First-principles data

We ran LDA on rhombohedral NaPF4 (space group R-3m) and found that its theoretical band gap is 3.3 eV. We ran GGA-PBE on hexagonal La2O3 (space group P-3m1) (+2% axial strain in the [0001] direction) and found that its lowest zone-centre optic mode frequency (negative when imaginary) is 94.74 cm^-1, its average high-frequency dielectric constant is 4.729, its isotropically averaged refractive index n(λ → ∞) is 2.175 and its ne − no is -0.041. In the lab, unstrained La2O3 (P-3m1) shows an electronic permittivity of 4 (refractive index squared) and a refractive index of 1.89 (at 2000 nm). When orthorhombic HfTaSi (space group Ima2) is calculated with WC, the density of states N(E) averaged over approximately EF ± 0.2 eV is 0.537 states/eV per atom. We ran GGA-PBEsol on tetragonal NaLaTi2O6 (space group P4/mmm) (-1.2% axial strain in the [010] direction) and found that its mean ε_trans is 0.334 %.